Simulation summary

Q: What does DFT-LDA give for ScKTe2 [R-3m]?
A: The hole mass (harmonic mean over directions) is 0.245 m_e, the shear modulus (Hill average) is 22.76 GPa, the Young's modulus (Hill average) is 56.88 GPa, the elastic constant C11 is 71.36 GPa and the elastic constant C12 is 20.31 GPa.

Q: What does DFT-LDA give for ordered GaP0.6As0.4 [C2]?
A: The hole mass (harmonic mean over directions) is 0.149 m_e.

Task: estimate the HSE06+D3(BJ) result for C6H2B2Cl2Se4 [P-1] (under biaxial strain of -3% in the (001) plane) (remark: doubtful).
Answer: hole mass (harmonic mean over directions) 2.036 m_e

Task: estimate the DFT (PBEsol) result for KGeP [R3m].
Answer: hole mass (harmonic mean over directions) 0.334 m_e, shear modulus (Hill average) 27.02 GPa, Young's modulus (Hill average) 66.00 GPa, elastic constant C11 89.16 GPa and elastic constant C12 22.53 GPa

Q: What does SOGGA11 give for C4H4O2 [P21] (P = 2 GPa) (remark: doubtful)?
A: The hole mass (harmonic mean over directions) is 3.253 m_e.

Q: What does r2SCAN meta-GGA give for wurtzite-derived Zn2PN3?
A: The hole mass (harmonic mean over directions) is 0.847 m_e.

Q: What does HLE17 give for Sn2ZnBeAs4 [I-42m]?
A: The hole mass (harmonic mean over directions) is 0.101 m_e and the median energy of the optical transitions is 3.443 eV.

Task: estimate the rVV10 result for C6H8N2O2 [P21/c] (under biaxial strain of +2.4% in the (001) plane).
Answer: hole mass (harmonic mean over directions) 2.985 m_e, energy relative to the unstrained cell 0.704 meV/atom and mean in-plane stress, positive in tension 0.517 GPa